WTaMoNi5 in Cm was studied in r2SCAN meta-GGA (remark: without LO-TO splitting), where its highest-frequency Γ mode without LO–TO splitting equals 269 cm^-1.

Rb3AsS4 in I-43m was studied in DFT (PBEsol) (remark: without LO-TO splitting), where its highest-frequency Γ mode without LO–TO splitting equals 376 cm^-1.

Hg2GeSe4 in I-42m was studied in PET-OMAD-S (machine-learned potential) (remark: without LO-TO splitting), where its highest-frequency Γ mode without LO–TO splitting equals 269 cm^-1.

Within rVV10, C28H16N2 in C2/c (at 4.5 GPa) (remark: without LO-TO splitting) is found to have a highest-frequency Γ mode without LO–TO splitting of 3197 cm^-1.

Within DFT (PBEsol), Cs2USe4 in I4/mmm (remark: without LO-TO splitting) is found to have a highest-frequency Γ mode without LO–TO splitting of 237 cm^-1.

Within DFT (PBEsol), BaLuTe2Cl in P4/mmm (remark: without LO-TO splitting) is found to have a highest-frequency Γ mode without LO–TO splitting of 314 cm^-1.

Within MACE-MPA-0 (machine-learned potential), Mg5SnSTeSe4 in Cm (remark: without LO-TO splitting) is found to have a highest-frequency Γ mode without LO–TO splitting of 282 cm^-1.

Pb2Si7C in R3m was studied in PET-OMat-S (machine-learned potential) (remark: without LO-TO splitting), where its highest-frequency Γ mode without LO–TO splitting equals 713 cm^-1.

Within MACE-MPA-0 (machine-learned potential), Co5Pd in P-3m1 (remark: without LO-TO splitting) is found to have a highest-frequency Γ mode without LO–TO splitting of 233 cm^-1.

Within BEEF-vdW, In2ScPd3 in P4/mmm (remark: without LO-TO splitting) is found to have a highest-frequency Γ mode without LO–TO splitting of 225 cm^-1.

Within r2SCAN meta-GGA, RhCo3Ni2Ga6 in I4/mmm (remark: doubtful; without LO-TO splitting) is found to have a highest-frequency Γ mode without LO–TO splitting of 254 cm^-1.

Ni3Cu3Sn2 in Pmmm was studied in DFT (PBEsol) (remark: without LO-TO splitting), where its highest-frequency Γ mode without LO–TO splitting equals 237 cm^-1.